Simulation summary

compound  symmetry  method  result
AgPS2  R-3  r²SCAN  splitting of the top two valence bands 0.00 eV
Ti2NbNi  P4/mmm  r²SCAN  reflectance trough wavelength 470 nm; minimum reflectance of the dip 52 %
CaAg$_4$Al$_8$Si  P4mm  r²SCAN  g(E$_F$) 0.27 per eV per atom
GdVO$_4$  P4/nbm  r²SCAN  main component V$_{zz}$ of the EFG tensor at Gd 12.3 ×10²¹ V/m²; Gd quadrupolar asymmetry parameter η$_Q$ 0.00; modulus of the gadolinium nuclear quadrupole coupling e²Qq/h 378 MHz; highest Gd NQR frequency 189 MHz; main component V$_{zz}$ of the EFG tensor at V -7.38 ×10²¹ V/m²; V quadrupolar asymmetry parameter η$_Q$ 0.00
Zn$_2$MnPN$_4$  I$\bar{4}$2m  r²SCAN  heat of formation -0.51 eV per atom
Cs$_6$H$_2$Br$_3$Cl  C2/m  HSE06  computed lowest direct bandgap 4.36 eV; computed band gap in the presence of spin-orbit coupling 4.36 eV
TaV3W4  Pmmm  r²SCAN  11 component of the elastic stiffness tensor in Voigt notation 387 GPa; 12 component of the elastic stiffness tensor in Voigt notation 189 GPa; 13 component of the elastic stiffness tensor in Voigt notation 192 GPa; 22 component of the elastic stiffness tensor in Voigt notation 341 GPa; 23 component of the elastic stiffness tensor in Voigt notation 225 GPa; 33 component of the elastic stiffness tensor in Voigt notation 364 GPa
Na$_3$LiTi$_2$Se$_6$  C2/m  r²SCAN  computed band gap E$_g$ 0.83 eV
CsFeH$_3$CP$_2$O$_{10}$  P2$_1$/c  r²SCAN+U+rVV10  computed lowest direct bandgap 3.04 eV
TbOs2  P63/mmc  r²SCAN  average volume per atom 17.9 Å3/atom
CsRu(PO$_4$)$_2$  R$\bar{3}$  r²SCAN shifted to the HSE06 gap  RI (long-wavelength limit) 2.05; electronic dielectric constant 4.22; 589 nm refractive index 2.44; birefringence in the long-wavelength limit 0.056; optical anisotropy Δn (589 nm) 0.361; optical absorption edge at 1 μm⁻¹ (direct transitions only) 2.15 eV
LaAgSe$_2$  Pm  HSE06  computed lowest direct bandgap 1.35 eV; computed band gap in the presence of spin-orbit coupling 0.58 eV